DFT results

## Ge<sub>2</sub>SbS<sub>3</sub> (#2), neutral vacant Sb site (VSb), 36-site supercell, all Δμ = 0 relative to the elemental phases
HSE results
remark: doubtful: it includes the strain energy of another functional's geometry
defect formation enthalpy ΔH<sub>f</sub>: -0.04 eV

## GaB<sub>2</sub>P<sub>3</sub> (#8), neutral vacant P site (VP) (site 1 of 6), 24-site supercell, all Δμ = 0 relative to the elemental phases
r2SCAN+rVV10 results
remark: doubtful: the cell, or its vacuum, may be too small for this result
defect formation enthalpy ΔH<sub>f</sub>: 4.38 eV

## ScCo2NiC (P4/mmm), neutral Co-on-Ni antisite, 30-atom cell, from the pure elements
SevenNet-l3i5 (machine-learned potential) results
defect formation enthalpy ΔH<sub>f</sub>: -0.05 eV

## ZrPt<sub>6</sub>Ag (#123), neutral vacant Pt site (VPt) (next to 2 Ag, 8 Pt and 2 Zr), 32-site supercell, all Δμ = 0 relative to the elemental phases
HSE results
remark: doubtful: it includes the strain energy of another functional's geometry
defect formation enthalpy ΔH<sub>f</sub>: 1.76 eV